Calculated properties

Compound & Space group & System & Functional & Result \\
\hline
(100) Ag$_2$ZnScF$_7$ surface & Imm2, no. 44 & - & r2SCAN & surface energy 0.68 J/m^2 \\
Ag$_{16}$GaAl$_8$B$_7$S$_{32}$ & I-4, no. 82 & - & B3LYP & formation energy per atom -0.69 eV per atom \\
β-Sr$_2$GeN$_2$ & - & - & r2SCAN & elongation of the Wulff shape 1.08; flatness of the equilibrium crystal shape 1.31; relative area of the most exposed facet family in the Wulff construction 39 %; weighted surface energy γ̄ (Wulff shape) 0.60 J/m^2; formation energy at a particle size of 5 nm -0.707 eV per atom; sphericity of the Wulff shape 0.80 \\
Cd3BeSe4 & I-42m & (110) surface & r2SCAN & surface energy 0.39 J/m^2 \\
K$_3$BrCl$_2$ & P-3m1, no. 164 & - & HSE06 & calculated band-gap energy 5.80 eV \\
(001) BaAu$_2$SnS$_4$ surface & C222$_1$, no. 20 & - & r2SCAN+rVV10 & surface energy 0.51 J/m^2 \\
SrHf4N6 & Cmcm & - & HSE06 & calculated band-gap energy 1.35 eV \\
TaMoN & P4/nmm & - & r2SCAN & elongation of the Wulff shape 1; flatness of the equilibrium crystal shape 1.74; relative area of the most exposed facet family in the Wulff construction 46.5 %; weighted surface energy γ̄ (Wulff shape) 2.10 J/m^2; formation energy at a particle size of 5 nm -0.649 eV per atom; sphericity of the Wulff shape 0.82 \\